Crystal  Case  Theory  Remark  Core-level C 1s binding-energy shift (relative to C bonded to 3 H and O in gaseous Si(nPr)(OMe)3, a mean over 3 such atoms) [eV]
hydroxylated α-cristobalite SiO₂(101) (single silanols, 4.9 OH/nm²)  C atom (in C5H13O2Si; bonded to 3 H and O; one of 2 alike) of the adsorbed product of the step O-H* + Si(nPr)(OMe)3 → O-Si(nPr)(OMe)2* + MeOH, adsorbed at a surface density of 0.61 × 10¹⁴ per cm²  PBEsol ΔSCF on r2SCAN+rVV10 geometries  not checked against measurements; the product may have lower forms  0.08